DFT results

Crystal & Space group & System & Functional & Remark & Result \\
\hline
Ag2SiSeTe2 & Cmc2_1, orthorhombic & (100) plane strained biaxially by -1.6% & PBE0 & - & calculated bandgap energy 1.9 eV \\
Ba3SiS & Imma, orthorhombic & - & PBEsol & - & calculated minimum direct band gap 0.372 eV \\
Fe2S3 & R-3, rhombohedral & - & HSE06 & - & density of states within about 0.2 eV of the Fermi energy 0.025 states/eV per atom; spin polarisation in the vicinity of the Fermi level 85.79 %; largest on-site spin moment 1.155 Bohr magnetons \\
Pd2Ni3In2 & C2/m, monoclinic & - & MACE-MPA-0 (machine-learned potential) & without LO-TO splitting & highest-frequency Γ mode without LO–TO splitting 188 cm-1 \\